When the Ge-Si bond-breaking step in wet etching of SiGe (modeled by the GeH$_{2}$(SiH$_{3}$)-SiH$_{3}$ cluster) by liquid water (4 further explicit waters, in pure water, direct path with no adduct) is calculated with ωB97M-V/SMD//B3LYP-D4 (remark: this method missed its lab check; a structure keeps a stray imaginary mode), the Gibbs energy of the first transition state relative to the separated reactants (2 Ge-O bonds form and Ge-Si breaks, 25 °C) is 196.8 kJ/mol.